formula; space group; functional; calculated bandgap [eV]; measured
orthorhombic Sc2Ti3O9; Cmc21; HSE06; 4.45; -
Zn3GeAs2Se2; P-4m2; HSE06; 0.99; -
LiSc3As2TeS; P21/m; HSE06; 0.00; -
β-lithium aluminide; -; r2SCAN; 0.00; band gap 0 eV (NaTl type, metallic, no gap)